At the HSE06 level, a Sb-for-Se substitution in ordered Mg<sub>0.25</sub>Zn<sub>0.75</sub>Se (P-43m) (alloy with an ordered atomic arrangement) shows a distance between Sb and its nearest neighbor Zn in the 0 charge state of 2.57 Å and a Sb displacement from the ideal lattice site, charge state 0 of 0.13 Å.